Ir<sub>4</sub>Si<sub>5</sub> in P2<sub>1</sub>/m by r2SCAN (remark: metallic, and in good metals electrons carry most of the heat) -> Wiedemann–Franz estimate of κ<sub>e</sub> at room temperature 24 W/m-K, Pugh's ductility index (B/G) 2.03, longitudinal acoustic velocity 5.58 km/s, speed of sound (transverse waves) 3.04 km/s, mean sound velocity v<sub>m</sub> 3.39 km/s, Θ<sub>D</sub> 414 K, minimum lattice thermal conductivity κ<sub>min</sub> 1.1 W/m-K
LiUNbO<sub>6</sub> in P2<sub>1</sub>/c by r2SCAN -> hole effective mass along the c axis 6.0 m_0, effective mass of holes in the b direction 6.2 m_0, hole effective mass perpendicular to the bc plane 13 m_0
EuNb<sub>2</sub>O<sub>6</sub> in Pnma by r2SCAN -> V<sub>zz</sub>(Eu) 12.5 ×10²¹ V/m², asymmetry parameter of the electric field gradient at Eu 0.04, Eu quadrupolar coupling constant C<sub>Q</sub> (absolute value) 274 MHz, highest NQR transition frequency for Eu 82.1 MHz, V<sub>zz</sub>(Nb) -5.42 ×10²¹ V/m², asymmetry parameter of the electric field gradient at Nb 0.69
Fe<sub>4</sub>OF<sub>7</sub> in P2<sub>1</sub> by r2SCAN+U -> ΔE<sub>hull</sub> 35 meV/atom, density 4.33 g/cc
MgNi3B2 in P6422 by r2SCAN (remark: metallic, and in good metals electrons carry most of the heat) -> Wiedemann–Franz estimate of κ<sub>e</sub> at room temperature 22 W/m-K, Pugh's ductility index (B/G) 2.15, longitudinal acoustic velocity 7.34 km/s, speed of sound (transverse waves) 3.94 km/s, mean sound velocity v<sub>m</sub> 4.40 km/s, Θ<sub>D</sub> 611 K, minimum lattice thermal conductivity κ<sub>min</sub> 1.8 W/m-K
C<sub>11</sub>H<sub>20</sub>Cl<sub>2</sub>GeN<sub>2</sub> in Cc by r2SCAN+rVV10 -> electron band mass 5.50 m_0
Bi2Ge3S6 in R3m by r2SCAN+rVV10 -> bulk elastic modulus 31 GPa
KNpVO<sub>6</sub> in C2 by HSE06 -> max abs(m) in Np atomic spheres 0.81 Bohr magnetons
Mg4RuIrSn2 in P-6m2 by r2SCAN -> average partial charge on magnesium by Bader partitioning 1.53 e, average partial charge on ruthenium by Bader partitioning -2.63 e, average partial charge on iridium by Bader partitioning -2.93 e, average partial charge on tin by Bader partitioning -0.28 e
Cu<sub>2</sub>Ta<sub>4</sub>O<sub>11</sub> in C2/c by r2SCAN -> average partial charge on copper by Bader partitioning 0.73 e, average partial charge on tantalum by Bader partitioning 3.06 e, average partial charge on oxygen by Bader partitioning -1.24 e
La<sub>2</sub>MnPt<sub>3</sub>Ge<sub>4</sub> in P-4m2 by r2SCAN -> 11 component of the elastic stiffness tensor in Voigt notation 190 GPa, 12 component of the elastic stiffness tensor in Voigt notation 70.6 GPa, 13 component of the elastic stiffness tensor in Voigt notation 101 GPa, 33 component of the elastic stiffness tensor in Voigt notation 170 GPa, 44 component of the elastic stiffness tensor in Voigt notation 53.5 GPa, 66 component of the elastic stiffness tensor in Voigt notation 34.7 GPa
Sc3Au4Ge2Si2 in Immm by r2SCAN -> interband ε<sub>2</sub> at 0.5 eV 40, interband ε<sub>2</sub> at 0.75 eV 22, interband ε<sub>2</sub> at 1 eV 21, interband ε<sub>2</sub> at 1.25 eV 19, interband ε<sub>2</sub> at 1.5 eV 21, interband ε<sub>2</sub> at 2 eV 23